Task: estimate the r2SCAN result for Ru2SnHfBa4O12 (R-3m, rhombohedral).
Answer: formation energy per atom -2.55 eV per atom

Task: estimate the r2SCAN result for KLi2ScSb2 (C2/m).
Answer: mh* (harmonic average over directions) 0.379 m_e

Q: What does r2SCAN give for intermetallic Ni5Ag3 (Cmmm, orthorhombic)?
A: The density of states within about 0.4 eV of the Fermi energy is 1.058 states/eV per atom, the spin polarisation near the Fermi level is -69.85 % and the largest single-site spin moment (m_max) is 0.737 Bohr magnetons.

Task: estimate the PBEsol result for the (100) face of Ti3GaN (titanium gallium nitride) (P4/mbm, tetragonal) (slab thickness = 11.3 Å).
Answer: surface energy 2.32 J m-2

Q: What does r2SCAN give for the (100) surface of GaAl2N3 (C2/m) (6.2 Å film)?
A: The ionization energy is 4.79 eV.

Task: estimate the PBEsol+SOC result for Va(O)^0 (next to 1 U) in USb2O6 (C2/m, monoclinic) (cell size N_atoms = 36) (remark: doubtful: the moment doesn't fit the electron count, so bands are partly filled on this k-mesh).
Answer: net μ_spin per cell 1.479 Bohr magnetons, largest single-site spin moment (m_max) 0.976 Bohr magnetons and magnitude of the largest atomic orbital magnetic moment 1.391 Bohr magnetons

Q: What does HSE06 give for Va(S)^0 (site 4 of 5) in ordered Mg0.4Cd0.6S (R3m, rhombohedral) (cell size N_atoms = 30)?
A: The calculated widest band gap in the vicinity of the Fermi level is 2.307 eV and the calculated energy separation between the highest filled and lowest empty states is 2.307 eV.

Q: What does r2SCAN give for intermetallic TaNi6Al (P4/mmm, tetragonal)?
A: The density of states within about 0.4 eV of the Fermi energy is 0.348 states/eV per atom.

Q: What does SOGGA give for intermetallic PuRh3 (Pm-3m, cubic)?
A: The density of states within about 0.2 eV of the Fermi energy is 4.400 states/eV per atom and the mean carrier speed at the Fermi energy is 1.008 10⁵ m/s.

Task: estimate the r²SCAN+D3(BJ) result for V2Hf3Se9Te (P3m1, trigonal).
Answer: density of states within about 0.4 eV of the Fermi energy 0.330 states/eV per atom, spin polarisation near the Fermi level 69.10 % and largest single-site spin moment (m_max) 1.568 Bohr magnetons

Task: estimate the r2SCAN result for Va(Ti)^0 in ordered Zr0.75Ti0.25As (P3m1, trigonal) (cell size N_atoms = 32).
Answer: density of states within about 0.4 eV of the Fermi energy 0.422 states/eV per atom

Q: What does SG4 give for Va(Cr)^0 (8-fold site) in intermetallic Mo4Cr5 (I4/mmm, tetragonal) (27-site supercell, μ_Mo at the Mo-rich limit) (remark: doubtful: it includes the strain energy of another functional's geometry)?
A: The E_form is 3.26 eV.

Q: What does HISS give for Br(S) in Cs2CdS2 (cesium cadmium sulfide) (Ibam, orthorhombic) (site fraction 1/12)?
A: The calculated widest band gap in the vicinity of the Fermi level is 1.972 eV, the calculated energy separation between the highest filled and lowest empty states is 1.061 eV, the net μ_spin per cell is 1 Bohr magnetons and the largest single-site spin moment (m_max) is 0.184 Bohr magnetons.

Task: estimate the MACE-MPA-0 (machine-learned potential) result for Ga(Sn)^0 in intermetallic Fe3GaSn2 (P6/mmm, hexagonal) (supercell size: 36 atoms, reference: pure elements).
Answer: E_form -0.39 eV

Task: estimate the TM result for Ge(In) in Cu2InAlTe4 (copper indium aluminum telluride) (I-4, tetragonal) (site fraction 1/5) (remark: doubtful: the k-mesh, or the interpolation on it, may be too coarse).
Answer: net μ_spin per cell 0.248 Bohr magnetons and largest single-site spin moment (m_max) 0.025 Bohr magnetons

Task: estimate the HSE06 result for the (100) face of intermetallic Ag2Cu3 (P4/mmm, tetragonal) (slab thickness = 6.9 Å).
Answer: density of states within about 0.2 eV of the Fermi energy 0.215 states/eV per atom